Simulation summary

Al2InN3 in Cmc21, Zn_Al center (site 2 of 2), 1 of 8 replaced by DFT-LDA => unit cell dimension a 3.202 Å, b-axis lattice constant 16.87 Å, c lattice constant 5.251 Å, average bond length at the dopant site (4 nearest neighbors) 2.006 Å, change in average atomic volume 1.027 %
AsLu2O8V in I-4m2 by r²SCAN => CBM effective mass 2.17 mₑ